Computed values

crystal	system	theory	remark	result
wurtzite GaN with 33.3% In on the cation sublattice	(0001) film, in-plane biaxial strain +3%, a single quasi-random Ga32In16N48 configuration, best (lowest) unconstrained path found for reversing P in 48 f.u.	HSE06 on r2SCAN+rVV10 geometries	not checked against measurements	barrier height for polarization switching 89.2 meV per formula unit
wurtzite-type GaN with calcium substituted on 16.7% and germanium on 16.7% of the cation sites	stress-free, single Ga32Ca8Ge8N48 special quasirandom structure, lowest-barrier path found without constraints for polarization reversal in 48 formula units	r2SCAN+rVV10	not checked against measurements	barrier height for polarization switching 80.6 meV per formula unit
wurtzite AlN with Zn on 8.33% of the cation sites and Ti on 8.33% of the cation sites	stress-free, one quasi-random Al40Zn4Ti4N48 cell, lowest unconstrained path found for polarization reversal in 48 formula units	DFT (r2SCAN)	not checked against measurements	barrier height for polarization switching 77.5 meV per formula unit
Pca2₁ Hf0.5Zr0.5O2 with 6.25% Lu on cation sites, compensated by vacancies on 1.56% of O sites	cell relaxed to zero stress, single Hf15Zr15Lu2O63 SQS, all units switched together through Pbcm, oxygen penetrating the cation planes	DFT (LDA)	not checked against measurements	barrier height for polarization switching 150.9 meV per formula unit; energy of the switched state relative to the initial state, with the dopant sites unchanged 2.7 meV per formula unit; spontaneous polarisation along c, taken as half the switched charge 66.3 μC cm⁻²
Pca2₁ HfO2 with 3.12% Ba on cation sites, compensated by vacancies on 1.56% of O sites	(111) film, in-plane biaxial strain -3%, a single quasi-random Hf31BaO63 configuration, best (lowest) unconstrained path found for reversing P in 32 f.u.	DFT (PBEsol)	not checked against measurements	barrier height for polarization switching 21.2 meV per formula unit
ZrO2:Ce (Pca2₁, Ce on 6.25% of cation sites)	stress-free cell, one SQS of composition Zr30Ce2O64, uniform +P to -P reversal, polar ↔ spacer layers	DFT (PBEsol)	not checked against measurements	barrier height for polarization switching 30.6 meV per formula unit; energy of the switched state relative to the initial state, with the dopant sites unchanged 0.0 meV per formula unit; spontaneous polarisation along c, taken as half the switched charge 51.5 μC cm⁻²
Hf0.5Zr0.5O2:Ge (Pca2₁, Ge on 6.25% of cation sites)	(001) thin film, in-plane biaxial strain -2%, one Hf15Zr15Ge2O64 quasirandom supercell, homogeneous ferroelectric switching along the Pbcm path in which O²⁻ penetrates the cation planes	DFT (LDA)	not checked against measurements	barrier height for polarization switching 128.7 meV per formula unit; energy of the switched state relative to the initial state, with the dopant sites unchanged 1.9 meV per formula unit; spontaneous polarisation along c, taken as half the switched charge 73.7 μC cm⁻²
wurtzite GaN with 8.33% La on the cation sublattice	(0001)-oriented film at -3% epitaxial strain, biaxial, one Ga44La4N48 special quasirandom structure, uniform switching through the hexagonal layered (h-BN-type) phase	HSE06 on r2SCAN+rVV10 geometries	not checked against measurements	barrier height for polarization switching 536.6 meV per formula unit
ZrO2:Ce (Pca2₁, Ce on 6.25% of cation sites)	(001) thin film, in-plane biaxial strain -3%, one Zr30Ce2O64 quasirandom supercell, homogeneous ferroelectric switching along the Pbcm path in which O²⁻ penetrates the cation planes	DFT (PBEsol)	not checked against measurements	barrier height for polarization switching 95.4 meV per formula unit; energy of the switched state relative to the initial state, with the dopant sites unchanged -0.2 meV per formula unit; spontaneous polarisation along c, taken as half the switched charge 66.8 μC cm⁻²
polar orthorhombic (Pca21) Hf0.5Zr0.5O2 with Dy on 6.25% of the cation sites and compensating vacancies on 1.56% of the O sites	stress-free, one quasi-random Hf15Zr15Dy2O63 cell, uniform polarization reversal through the tetragonal structure	DFT (PBEsol)	not checked against measurements	barrier height for polarization switching 44.6 meV per formula unit; energy of the switched state relative to the initial state, with the dopant sites unchanged 16.2 meV per formula unit; spontaneous polarisation along c, taken as half the switched charge 49.4 μC cm⁻²
polar orthorhombic (Pca21) ZrO2 with Ge on 6.25% of the cation sites	(001) film at -3% biaxial strain, one quasi-random Zr30Ge2O64 cell, lowest unconstrained path found for polarization reversal in 32 formula units	r2SCAN+rVV10	not checked against measurements; the path passes a structure below both polar states	barrier height for polarization switching 8.6 meV per formula unit
polar orthorhombic (Pca21) Hf0.5Zr0.5O2 with Ca on 3.12% of the cation sites and compensating vacancies on 1.56% of the O sites	(111) film at +1% biaxial strain, one quasi-random Zr16Hf15CaO63 cell, lowest unconstrained path found for polarization reversal in 32 formula units	DFT (r2SCAN)	not checked against measurements	barrier height for polarization switching 37.5 meV per formula unit
wurtzite Zn0.67Mg0.33O with yttrium substituted on 8.33% of cation sites and a compensating cation-vacancy concentration of 4.17% of cation sites	stress-free, single Zn26Mg16Y4O48 special quasirandom structure, collective polarization reversal through the hexagonal-BN-like intermediate	DFT (PBEsol)	not checked against measurements; includes an atom's hop to another site	barrier height for polarization switching 52.3 meV per formula unit; energy of the switched state relative to the initial state, with the dopant sites unchanged 1.4 meV per formula unit
Pca2₁ ZrO2 with 6.25% Y on cation sites, compensated by vacancies on 1.56% of O sites	biaxially strained (0%) (001) film, single Zr30Y2O63 SQS, coherent polarization reversal by exchange of the polar and nonpolar spacer layers	DFT (r2SCAN)	not checked against measurements	barrier height for polarization switching 32.7 meV per formula unit; energy of the switched state relative to the initial state, with the dopant sites unchanged 15.9 meV per formula unit; spontaneous polarisation along c, taken as half the switched charge 45.6 μC cm⁻²
wurtzite AlN with 16.7% B on the cation sublattice	(0001)-oriented film at -3% epitaxial strain, biaxial, one Al40B8N48 special quasirandom structure, uniform switching through the hexagonal layered (h-BN-type) phase	HSE06 on r2SCAN+rVV10 geometries	not checked against measurements	barrier height for polarization switching 471.5 meV per formula unit
Pca2₁ ZrO2 with 6.25% Sc on cation sites, compensated by vacancies on 1.56% of O sites	biaxially strained (-1%) (111) film, single Zr30Sc2O63 SQS, coherent polarization reversal by exchange of the polar and nonpolar spacer layers	DFT (PBEsol)	not checked against measurements	barrier height for polarization switching 37.8 meV per formula unit; energy of the switched state relative to the initial state, with the dopant sites unchanged 16.4 meV per formula unit; spontaneous polarisation along c, taken as half the switched charge 52.5 μC cm⁻²
polar orthorhombic (Pca21) ZrO2 with Lu on 12.5% of the cation sites and Nb on 12.5% of the cation sites	stress-free, one quasi-random Zr24Lu4Nb4O64 cell, uniform polarization reversal through the tetragonal structure	r2SCAN+rVV10	not checked against measurements	barrier height for polarization switching 32.7 meV per formula unit; energy of the switched state relative to the initial state, with the dopant sites unchanged -1.3 meV per formula unit; spontaneous polarisation along c, taken as half the switched charge 53.6 μC cm⁻²
wurtzite Al0.83Sc0.17N with Gd on 12.5% of the cation sites	stress-free, one quasi-random Al34Sc8Gd6N48 cell, lowest unconstrained path found for polarization reversal in 48 formula units	DFT (LDA)	not checked against measurements	barrier height for polarization switching 48.2 meV per formula unit
wurtzite AlN with 33.3% Sc on the cation sublattice	(0001) film, in-plane biaxial strain 0%, a single quasi-random Al32Sc16N48 configuration, best (lowest) unconstrained path found for reversing P in 48 f.u.	DFT (LDA)	not checked against measurements	barrier height for polarization switching 61.2 meV per formula unit
ZrO2:Ti (Pca2₁, Ti on 6.25% of cation sites)	(111) thin film, in-plane biaxial strain -2%, one Zr30Ti2O64 quasirandom supercell, homogeneous ferroelectric switching along the Pbcm path in which O²⁻ penetrates the cation planes	DFT (r2SCAN)	not checked against measurements	barrier height for polarization switching 112.1 meV per formula unit; energy of the switched state relative to the initial state, with the dopant sites unchanged -4.8 meV per formula unit; spontaneous polarisation along c, taken as half the switched charge 67.4 μC cm⁻²
wurtzite GaN with 8.33% Sc on the cation sublattice	(0001) film, in-plane biaxial strain -2%, a single quasi-random Ga44Sc4N48 configuration, best (lowest) unconstrained path found for reversing P in 48 f.u.	DFT (LDA)	not checked against measurements	barrier height for polarization switching 119.5 meV per formula unit
Pca2_1 HfO2:(Al,Ce) with 6.25% Al and 3.12% Ce on the cation sublattice and 1.56% charge-compensating V_O on the O sublattice	cell relaxed to zero stress, single Hf29Al2CeO63 SQS, all units switched together through Pbcm, oxygen penetrating the cation planes	r2SCAN+rVV10	not checked against measurements; includes an atom's hop to another site	barrier height for polarization switching 164.5 meV per formula unit; energy of the switched state relative to the initial state, with the dopant sites unchanged 18.2 meV per formula unit; spontaneous polarisation along c, taken as half the switched charge 75.9 μC cm⁻²
Pca2₁ Hf0.5Zr0.5O2 with 3.12% Mg on cation sites, compensated by vacancies on 1.56% of O sites	(111) film, in-plane biaxial strain +1%, a single quasi-random Zr16Hf15MgO63 configuration, best (lowest) unconstrained path found for reversing P in 32 f.u.	DFT (LDA)	not checked against measurements; the saddle is unconfirmed	barrier height for polarization switching 30.0 meV per formula unit
polar orthorhombic (Pca21) HfO2 with Nb on 12.5% of the cation sites and N on 6.25% of the anion sites	cell relaxed to zero stress, single Hf28Nb4O60N4 SQS, all units switched together through Pbcm, oxygen penetrating the cation planes	DFT (LDA)	not checked against measurements	barrier height for polarization switching 153.1 meV per formula unit; energy of the switched state relative to the initial state, with the dopant sites unchanged 10.6 meV per formula unit; spontaneous polarisation along c, taken as half the switched charge 66.7 μC cm⁻²
wurtzite-type GaN with magnesium substituted on 16.7% and hafnium on 16.7% of the cation sites	stress-free, single Ga32Mg8Hf8N48 special quasirandom structure, collective polarization reversal through the hexagonal-BN-like intermediate	HSE06 on r2SCAN+rVV10 geometries	not checked against measurements	barrier height for polarization switching 235.8 meV per formula unit
Pca2₁ Hf0.5Zr0.5O2 with 18.8% Ga on cation sites, compensated by vacancies on 4.69% of O sites	stress-free, single Hf13Zr13Ga6O61 special quasirandom structure, lowest-barrier path found without constraints for polarization reversal in 32 formula units	DFT (LDA)	not checked against measurements	barrier height for polarization switching 74.0 meV per formula unit
wurtzite AlN with 33.3% Lu on the cation sublattice	(0001) film, in-plane biaxial strain -3%, a single quasi-random Al32Lu16N48 configuration, best (lowest) unconstrained path found for reversing P in 48 f.u.	HSE06 on r2SCAN+rVV10 geometries	not checked against measurements	barrier height for polarization switching 35.0 meV per formula unit
HfO2 in space group Pca2₁ (No. 29)	(101) film, biaxial strain ε = -3%, uniform switching, tetragonal pathway	DFT (LDA)	not checked against measurements; the tetragonal structure is no minimum here, so the path may pass by others	barrier height for polarization switching 66.8 meV per formula unit; spontaneous polarisation along c, taken as half the switched charge 62.8 μC cm⁻²
Pca2₁ ZrO2 with 3.12% Ba on cation sites, compensated by vacancies on 1.56% of O sites	(111) film, in-plane biaxial strain +2%, a single quasi-random Zr31BaO63 configuration, best (lowest) unconstrained path found for reversing P in 32 f.u.	r2SCAN+rVV10	not checked against measurements	barrier height for polarization switching 32.3 meV per formula unit
wurtzite ZnO with scandium substituted on 4.17% of cation sites and a compensating cation-vacancy concentration of 2.08% of cation sites	stress-free, single Zn45Sc2O48 special quasirandom structure, lowest-barrier path found without constraints for polarization reversal in 48 formula units	r2SCAN+rVV10	not checked against measurements	barrier height for polarization switching 53.7 meV per formula unit
Pca2₁ ZrO2 with 3.12% Mg on cation sites, compensated by vacancies on 1.56% of O sites	(111) thin film, in-plane biaxial strain +3%, one Zr31MgO63 quasirandom supercell, homogeneous ferroelectric switching along the Pbcm path in which O²⁻ penetrates the cation planes	r2SCAN+rVV10	not checked against measurements; the polar phase is strongly distorted	barrier height for polarization switching 150.0 meV per formula unit; energy of the switched state relative to the initial state, with the dopant sites unchanged -2.9 meV per formula unit; spontaneous polarisation along c, taken as half the switched charge 75.1 μC cm⁻²; Ps (⊥ film plane) 42.1 μC cm⁻²
polar orthorhombic (Pca21) HfO2 with La on 6.25% of the cation sites, Y on 6.25% of the cation sites and compensating vacancies on 3.12% of the O sites	stress-free, one quasi-random Hf28La2Y2O62 cell, uniform polarization reversal with oxygen crossing the cation planes, through Pbcm	DFT (PBEsol)	not checked against measurements	barrier height for polarization switching 163.5 meV per formula unit; energy of the switched state relative to the initial state, with the dopant sites unchanged -1.2 meV per formula unit; spontaneous polarisation along c, taken as half the switched charge 71.0 μC cm⁻²